formula & symmetry & theory & calculated band gap E$_g$ [eV] \\
\hline
BaHf(PO4)2 & P-3m1 & G0W0 with spin-orbit coupling & 7.7 \\